Computed values

TaF5 on Al-terminated Al3Ta(110) with 15.1 F atoms per nm² preadsorbed, 1.4 nm² cell by rev-vdW-DF2 (remark: the surface itself rearranges; the layer rearranges into a lower form than its reference; an adsorbed state may be short-lived; the layer has a lower arrangement that the search missed; the search may have missed a lower arrangement of the layer; may include a further rebuilding of the surface) → length of the longest Ta-F bond within the adsorbed species 1.89 Å